Computed values

AlCuBa in P213, cubic by DFT (r2SCAN) -> shear modulus 19 GPa, tensile modulus 50 GPa
Ti2Hf3Sr4KON9 in P4/nmm, tetragonal by DFT (r2SCAN) -> D_calc 6.09 g/cm³, energy above the lowest-energy combination of other phases 24 meV/atom, cohesive energy per atom 5.85 eV/atom
CaLa3N in Pm-3m by r2SCAN+rVV10 -> formation energy from the elements -0.55 eV/atom
SnLi4 in I4/m, tetragonal by DFT (LDA) -> formation energy from the elements -0.40 eV/atom